HSE06 on r2SCAN geometries predicts that an O atom (bonded to 1 In, 1 Ga and 1 Zn; 3.94 Å from the defect) at interstitial H (charge +1; as a hydroxyl; nearest metals Zn at 2.5 Å, In at 2.6 Å, Ga at 2.6 Å, Zn at 2.6 Å and Zn at 2.8 Å) in low-density amorphous InGaZnO4 (4.75 g/cm³) (remark: such values missed their lab check; a learned potential made the glass; includes a lasting rearrangement of the glass) has an oxygen-17 quadrupolar coupling C_Q of 4.45 MHz.